- hydroxylated α-cristobalite SiO2(101) (single silanols, 4.9 OH/nm²), band of the bend of OH bonded to Hf and Si (mixed with the O-C stretch of CH3 bonded to O; one mode per cell) at the reacting site after the step O-Hf(OMe)3* + H2S → O-Hf(OMe)2(SH)* + MeOH (earlier: Hf(OMe)4 monomer binds at O-H and loses OMe as MeOH), 1.6 nm² surface cell: r2SCAN+rVV10 (remark: such values missed their lab check in r2SCAN+rVV10; the product may have lower forms) harmonic wavenumber 1114 1/cm